Simulation summary

Compound	System	Method	Remark	Intersite spread in the chemical shift of the In 3d photoelectron binding energy (1σ, restricted to the 17 sites where that atom is In) [eV]
amorphous In-Zn oxide (In:Zn = 2:1)	nearest metal to an H on metal at an O vacancy holding one H (charge +1)	LAK ΔSCF on r2SCAN geometries	not checked against measurements; a learned potential made the glass; some sites aren't minima in HSE06; some sites include a lasting rearrangement of the glass	0.26